- Zr<sub>3</sub>Co<sub>2</sub>PtAl<sub>3</sub> (P-62m): DFT (r2SCAN) unscreened Drude plasma frequency ħω_p 2.70 eV, smallest principal Drude plasma energy ħω_p 1.80 eV, first (lowest) plasmon energy 16.84 eV, solar absorptivity of the opaque material 44 %, T<sub>lum</sub> (film thickness 10 nm) 15 %, hyperbolic bandwidth 0.00 eV
- Co<sub>3</sub>RhPt<sub>12</sub> (P4/mmm): DFT (r2SCAN) magnetic polarization J 0.56 T, spin polarisation at the Fermi level -19 %
- Ag<sub>2</sub>AlGeTe<sub>4</sub> (Pmn2<sub>1</sub>): r²SCAN+rVV10 elastic constant C<sub>11</sub> 63.1 GPa, elastic constant C<sub>12</sub> 39.0 GPa, elastic constant C<sub>13</sub> 37.8 GPa, elastic constant C<sub>22</sub> 57.1 GPa, elastic constant C<sub>23</sub> 28.4 GPa, elastic constant C<sub>33</sub> 67.5 GPa
- InSnSe3 (P-1): r²SCAN+rVV10 elastic constant C<sub>24</sub> -3.2 GPa, elastic constant C<sub>25</sub> 0.6 GPa, elastic constant C<sub>26</sub> -2.2 GPa, elastic constant C<sub>34</sub> -22.9 GPa, elastic constant C<sub>35</sub> -2.2 GPa, elastic constant C<sub>36</sub> 1.4 GPa
- Ca2MgRh4Sb3 (P-4m2): DFT (r2SCAN) average volume per atom 21 Å^3/atom
- YPd<sub>4</sub>Au (F-43m): DFT (r2SCAN) (remark: metallic, and in good metals electrons carry most of the heat) bulk/shear modulus ratio 2.65, longitudinal wave speed c<sub>L</sub> 4.44 km s⁻¹, v<sub>t</sub> 2.22 km s⁻¹, v<sub>m</sub> 2.50 km s⁻¹, T<sub>Debye</sub> 287 K, κ<sub>L</sub>,min 0.74 W m⁻¹ K⁻¹
- BaYGa (P4/nmm): DFT (r2SCAN) density of electronic states at ε<sub>F</sub> 0.21 per eV per atom
- Ba<sub>4</sub>TiSn<sub>3</sub>Si<sub>12</sub>O<sub>36</sub> (P312): DFT (r2SCAN) average volume per atom 14 Å^3/atom